DFT results

[r²SCAN+rVV10] Ag2TaNbO6 (silver tantalum niobium oxide) (#5) (remark: doubtful: it includes the strain energy of another functional's geometry): E_form = -2.1 eV/atom
[r²SCAN] Sc2B2SbP3 (#42) (remark: doubtful: it includes the strain energy of another functional's geometry): E_form = -0.2 eV/atom
[r²SCAN] Cu3PS4 (copper thiophosphate) (#7) (remark: doubtful: it includes the strain energy of another functional's geometry): E_form = -0.2 eV/atom
[SevenNet-0 (machine-learned potential)] AlInO3 (aluminum indium oxide) (#167): E_form = -2.2 eV/atom
[LDA] Pb6C5Ge (#156) (remark: doubtful: this method may have relaxed the cell to another structure than the given one): E_form = 1.4 eV/atom
[PBEsol] Co-Cu compound Co2Cu (#123) (remark: doubtful: it includes the strain energy of another functional's geometry): E_form = 0.9 eV/atom
[PBEsol] NbMo3N4 (C2/m): E_form = -0.8 eV/atom
[PBEsol] HfZr3O8 (hafnium zirconium oxide) (#12): E_form = -3.5 eV/atom
[PBEsol] Sr2LaTaO6 (strontium lanthanum tantalum oxide) (#123) (remark: doubtful: it includes the strain energy of another functional's geometry): E_form = -2.9 eV/atom
[LDA] In2GaAs3 (indium gallium arsenide) (#119): E_form = -0.2 eV/atom
[PBE] Cs2IBr (#123): E_form = -1.7 eV/atom
[rev-vdW-DF2] La2CoAlO6 (lanthanum cobalt aluminum oxide) (#123): E_form = -3.0 eV/atom
[PBEsol] Sr2HfGeO6 (#225): E_form = -2.9 eV/atom
[RPBE] Ba2BiNbO6 (barium bismuth niobium oxide) (#38) (remark: doubtful: it includes the strain energy of another functional's geometry): E_form = -2.3 eV/atom
[PBEsol] Pd5NiSi3 (palladium nickel silicide) (#38): E_form = -0.7 eV/atom
[PBEsol] Zr-V-W-Re compound Zr2V2WRe (#12): E_form = -0.2 eV/atom